First-principles data

| formula | symmetry | system | theory | result |
|---|---|---|---|---|
| molybdenum silicide MoSi | Pm3̄m, #221 | wavelength: 633, thickness: 10 | GGA-PBEsol | reflectivity difference ΔR between polarisations at λ = 633 nm 0 points |
| potassium gold carbide K₇AuC₅₈ | P2/m, #10 | wavelength: 633, thickness: 10 | r²SCAN | reflectivity difference ΔR between polarisations at λ = 633 nm 49 points; redness minus yellowness (a* − b*) 26 |
| lutetium platinum silicide LuPtSi | P6̄m2, #187 | wavelength: 633, thickness: 10 | GGA-PBEsol | reflectivity difference ΔR between polarisations at λ = 633 nm 15 points |